At the rVV10 level, C14H14N4S6 in P-1 shows a formation energy of -0.1 eV/atom.
At the hybrid DFT (HSE06) level, rhombohedral Pb4CdSe3Te2 in R-3m shows a formation energy of -0.5 eV/atom.
According to PET-OMat-S (machine-learned potential), tetragonal Pt6PbAl in P4/mmm has a formation energy of -0.4 eV/atom.
At the vdW-DF level, monoclinic C12H8AgN5O3 in C2 (remark: doubtful: it includes the strain energy of another functional's geometry) shows a formation energy of 0.0 eV/atom.
According to vdW-DF3-opt2, tetragonal Pt3Ag2Cu2 in I4mm (remark: doubtful: it includes the strain energy of another functional's geometry) has a formation energy of 0.0 eV/atom.
According to DFT (PBEsol), orthorhombic ordered Ta0.625Nb0.375N in Amm2 has a formation energy of -1.3 eV/atom.
According to WC, rhombohedral AuAgPd2In in R3m (remark: doubtful: it includes the strain energy of another functional's geometry) has a formation energy of -0.1 eV/atom.
At the SevenNet-l3i5 (machine-learned potential) level, hexagonal Y3Au2Ag3 in P-62m shows a formation energy of -0.6 eV/atom.
At the MACE-MPA-0 (machine-learned potential) level, Y4CuAuZn2 in Pmm2 shows a formation energy of -0.5 eV/atom.
According to DFT (LDA), Ga3Al5As3Sb5 in R3m (remark: doubtful: it includes the strain energy of another functional's geometry) has a formation energy of -0.2 eV/atom.
At the MACE-MPA-0 (machine-learned potential) level, Mo4C3 in R-3m shows a formation energy of 0.0 eV/atom.
According to DFT (r2SCAN), trigonal Ni7PtSn8 in P-3m1 has a formation energy of -0.3 eV/atom.
At the RPA@r2SCAN level, rhombohedral CaAlBSnO6 in R3 (remark: doubtful: it includes the strain energy of another functional's geometry) shows a formation energy of -2.6 eV/atom.
At the DFT (PBEsol) level, V3Mo4 in I4/mmm shows a formation energy of -0.1 eV/atom.
According to DFT (r2SCAN), Ba3FeSb2O6 in P-3m1 has a formation energy of -2.1 eV/atom.
At the HSE06+D3(BJ) level, triclinic C12H8N2Te4 in P-1 shows a formation energy of 0.3 eV/atom.
According to SevenNet-l3i5 (machine-learned potential), hexagonal IrCu11 in P-62m has a formation energy of 0.1 eV/atom.
At the DFT (r2SCAN) level, monoclinic Na2HgSiSSe3 in Cm shows a formation energy of -0.8 eV/atom.
According to DFT (r2SCAN), WMo3VC5 in Amm2 has a formation energy of -0.2 eV/atom.
According to DFT (PBEsol), monoclinic ordered BeHgSe1.5Te0.5 in Cm has a formation energy of -0.3 eV/atom.
At the DFT (r2SCAN) level, rhombohedral Ta7Pd6 in R-3m (remark: doubtful: it includes the strain energy of another functional's geometry) shows a formation energy of -0.2 eV/atom.
According to DFT (r2SCAN), rhombohedral Zr3N4 (trizirconium tetranitride) in R-3m has a formation energy of -1.8 eV/atom.
At the hybrid DFT (HSE06) level, orthorhombic Ca2LiAuIn4 in Amm2 shows a formation energy of -0.5 eV/atom.
According to vdW-DF-cx, trigonal KNiRhCl6 in P-31m (remark: doubtful: it includes the strain energy of another functional's geometry) has a formation energy of -1.2 eV/atom.